Computed values

CO2-III (Cmce); DD-r²SCANH; calculated smallest valence-to-conduction band gap at the same k-point 12.37 eV
PtSn3S3Se5 (P3m1); HSEsol; calculated smallest valence-to-conduction band gap at the same k-point 1.533 eV
Bi2In (P6/mmm), -0.8% uniaxial strain parallel to [1-100]; r2SCAN meta-GGA; a-axis lattice constant 5.698 Å; cell parameter along the c axis 3.318 Å; density ρ 9.412 g/cm3; mean distance to the closest neighbouring atom 3.304 Å; shortest Bi–neighbor distance in the first coordination shell 3.298 Å; longest Bi bond length in the first coordination shell 3.712 Å
Cu2Ru (P-3m1); BLYP+SOC; electronic density of states near the Fermi level (within about 0.2 eV) 0.846 states/eV per atom
InAlN2 (Pmc21); TPSS; CBM effective mass 0.16 m₀
Ag4Au5Mn (P2/m); HSEsol (remark: not the ground state); volume per atom 16.8 Å3/atom
CuZrMg2 (I4/mmm); PET-OMat-S (machine-learned potential); volume per atom 19.2 Å3/atom
Zn2TlRbAs2 (P-3m1), same cell size and shape as RbTlZn2Sb2; PET-OMat-S (machine-learned potential); G_Hill 13.24 GPa; Hill-averaged Young's modulus 29.28 GPa; elastic stiffness c11 38.71 GPa; elastic stiffness c12 0.60 GPa; elastic stiffness c13 3.65 GPa; elastic stiffness c33 21.17 GPa